Simulation summary

## SrMn₂AsN₂ (P1̄)
r2SCAN results
net magnetic moment μ: 0.00 μ_B/atom

## BaSrMgPd (R3m)
r²SCAN+rVV10 results
net magnetic moment μ: 0.00 μ_B/atom

## KCr4VSe8 (P-1)
r2SCAN results
net magnetic moment μ: 1.00 μ_B/atom

## Ba3Sr2As3 (P63/mcm)
r²SCAN+rVV10 results
net magnetic moment μ: 0.00 μ_B/atom

## Ba₄PS₂ (Cmcm)
r²SCAN+rVV10 results
net magnetic moment μ: 0.00 μ_B/atom

## Ba₆Pt₂AuN (R3)
r2SCAN results
net magnetic moment μ: 0.03 μ_B/atom

## BaSr₃Ca₈ (Cm)
r2SCAN results
net magnetic moment μ: 0.00 μ_B/atom

## Fr₂BiF₆ (P3̄m1)
r2SCAN results
net magnetic moment μ: 0.00 μ_B/atom

## Ca₃Al₂ (P4₂/mnm)
r2SCAN results
net magnetic moment μ: 0.00 μ_B/atom

## NbI₃ (C2/c)
r²SCAN+rVV10 results
net magnetic moment μ: 0.00 μ_B/atom

## Ag₂NpBr₆ (P3̄1m)
r²SCAN+rVV10 results
net magnetic moment μ: 0.00 μ_B/atom

## Sr₅Ge₂As (I4/mcm)
r2SCAN results
net magnetic moment μ: 0.00 μ_B/atom

## BaLa2Rh (R3m)
r2SCAN results
net magnetic moment μ: 0.00 μ_B/atom

## C₆H₄Br₅Mo₂S₄ (R3̄)
r²SCAN+rVV10 results
net magnetic moment μ: 0.00 μ_B/atom

## Fe₂PdO (Cm)
r2SCAN results
net magnetic moment μ: 0.00 μ_B/atom

## Co₃CrS₄ (Cm)
r2SCAN results
net magnetic moment μ: 0.00 μ_B/atom